Computed values

r2SCAN+rVV10 run on Na3MgIn3Br8 (R-3m) finished: cell volume per atom = 31 Å³/atom
DFT-r2SCAN run on MnPd4Sb (C2/m) finished: ⟨V_Bader⟩(Mn) = 11.1 Å3, ⟨V_Bader⟩(Pd) = 16.8 Å3, ⟨V_Bader⟩(Sb) = 17.2 Å3
DFT-r2SCAN run on BaZnGa (C2/m) finished: unscreened Drude ħω_p = 3.46 eV, minimum unscreened ħω_p over polarizations = 2.71 eV, lowest plasmon excitation energy = 9.99 eV, solar energy absorption of an opaque layer = 49 %, luminous transmittance of a 10 nm thick film = 31 %, bandwidth of hyperbolic dispersion = 0.00 eV
DFT-r2SCAN run on U4As3N4 (Amm2) finished: ρλ figure of merit along the worst transport axis = 77.3 ×10⁻¹⁶ Ω m², current spin polarization = -64 %
r2SCAN+U run on Na2Co(HPO3)2 (P212121) finished: b-axis electron effective mass = 31 m_e
DFT-r2SCAN run on Ca8PdGa2 (C2/m) finished: absorptive part of the interband relative permittivity at 0.5 eV = 46, absorptive part of the interband relative permittivity at 0.75 eV = 40, absorptive part of the interband relative permittivity at 1 eV = 35, absorptive part of the interband relative permittivity at 1.25 eV = 24, absorptive part of the interband relative permittivity at 1.5 eV = 19, absorptive part of the interband relative permittivity at 2 eV = 12
DFT-r2SCAN run on YAuIn (P-62m) finished: ⟨q_Bader⟩(Y) = 1.74 e, ⟨q_Bader⟩(Au) = -1.70 e, ⟨q_Bader⟩(In) = -0.04 e
DFT-r2SCAN run on Ca2LaIn9 (P4/mmm) finished: volume-normalised absorption cross-section of a small spherical particle in water over 400–700 nm = 13 μm²/μm³, volume-normalised absorption cross-section of a small spherical particle in water over 700–1350 nm = 2.2 μm²/μm³
r2SCAN+rVV10 run on Ca3RhBi3 (C2/m) finished: Drude plasma energy ħΩ_p = 2.41 eV, RMS Fermi velocity = 3.45 ×10⁵ m/s, λ × ρ_0 = 32.2 ×10⁻¹⁶ Ω m², min. plasma freq. = 1.56 eV, maximum plasma energy ħω_p = 3.02 eV, ρ_0λ along the best axis = 22.3 ×10⁻¹⁶ Ω m²
DFT-r2SCAN run on Dy2RuB6 (Pbam) finished: absorptive part of the interband relative permittivity at 3 eV = 16, absorptive part of the interband relative permittivity at 5 eV = 8.7
DFT-r2SCAN run on CeCoAl (C2/m) finished: ⟨V_Bader⟩(Ce) = 20.9 Å3, ⟨V_Bader⟩(Co) = 19.1 Å3, ⟨V_Bader⟩(Al) = 15.3 Å3
r2SCAN+rVV10 run on Li2Tl3Br5 (Immm) finished: ⟨q_Bader⟩(Li) = 0.90 e, ⟨q_Bader⟩(Tl) = 0.69 e, ⟨q_Bader⟩(Br) = -0.77 e